Calculated properties

ωB97X-D3(BJ) predicts that RhHF5 + BH3 → RhH2F4 + BH2F (gas-phase ligand exchange) (remark: a species has a lower, rearranged form; a species is a high-lying quartet, not what would really form) has a Rh-H distance (new bond in the first product) of 1.51 Å, a Rh-H Mayer bond order (new bond in the first product) of 0.87 and a Hirshfeld charge on the Rh in the first product of 0.77 e.
ωB97X-D3(BJ) gives the gas-phase ligand exchange Rh(EtCp)(chd) + AlH3 → RhH(chd) + AlH2(EtCp) (chd: 1,3-cyclohexadiene) a Rh-H distance (new bond in the first product) of 1.60 Å, a Rh-H Mayer bond order (new bond in the first product) of 0.90, a Hirshfeld charge on the Rh in the first product of 0.22 e, a Al-C distance (new bond in the second product) of 2.22 Å, a Al-C Mayer bond order (new bond in the second product) of 1.87 and a Hirshfeld charge on the Al in the second product of 0.39 e.